Formula  Space group  experiment  Functional  Crystallographic density D$_x$ [g/cm³]  Mean distance to the closest neighbouring atom [Å]  Unit cell dimension a [Å]  b [Å]  c [Å]  Average distance from the Al site to its 3 nearest neighbors [Å]
AlCa$_3$N$_3$  Cmcm  AlCa3N3 (monoclinic, P21/c): density = 2.993 g/cm³ (single crystal, calculated from X-ray cell)  PBEsol  2.898  2.048  8.517  10.24  4.972  1.851